Computed values

Task: estimate the HSE06 + SOC result for free holes in FeRuP₄ (P2/m, monoclinic).
Answer: maximum power factor divided by relaxation time at 300 K with a Seebeck coefficient magnitude of at least 100 μV/K 12 ×10¹⁰ W/(m K² s)